elementary step MoO2Cl2* → MoO2Cl* + Cl* on CO-covered Mo(321) with 7.2 preadsorbed CO per nm², cell cross-section 1.11 nm^2 by r²SCAN+rVV10//rev-vdW-DF2 (remark: the same calculation in rev-vdW-DF2 missed its lab check on clean surfaces' barriers; the barrier may be too high, as the path starts above the reactants' lowest state; the surface itself rearranges; the layer rearranges into a higher form than its reference, and a lower one may exist) => TS energy vs. gas-phase reactant -4.15 eV
dissociation of adsorbed N2H4 into 2 adsorbed NH2 on Ru(10-15) with 8.9 preadsorbed NH per nm², cell cross-section 1.35 nm^2 by optB88-vdW//rev-vdW-DF2 (remark: the same calculation in rev-vdW-DF2 missed its lab check on clean surfaces' barriers; the layer rearranges into a higher form than its reference, and a lower one may exist; any barrier to entering the layer is left out) => TS energy vs. gas-phase reactant -0.43 eV
the reaction AlCl3* → AlCl2* + Cl* on Al/Co-terminated CoAl(110) precovered with 6.6 CO per nm², 0.91 nm² cell by rev-vdW-DF2 (remark: this method missed its lab check on clean surfaces' barriers; the saddle has no imaginary mode on a rigid slab; the layer rearranges into a higher form than its reference, and a lower one may exist) => TS energy vs. gas-phase reactant -0.23 eV, difference in gas-referenced transition-state energy between the covered and clean surfaces (covered − clean) 1.37 eV
surface step SiH3N(CH3)2* → N(CH3)2* + SiH3* on CoSi(100), cobalt/silicon-terminated, precovered by 0.6 iPr-dad per nm², 1.56 nm² cell, iPr-dad: 1,4-diisopropyl-1,4-diazabutadiene by r²SCAN+rVV10//rev-vdW-DF2 (remark: the same calculation in rev-vdW-DF2 missed its lab check on clean surfaces' barriers; the energy of spin polarization is rev-vdW-DF2's; only an estimate, as no saddle converged; the slab's lower magnetic state isn't used) => TS energy vs. gas-phase reactant -0.94 eV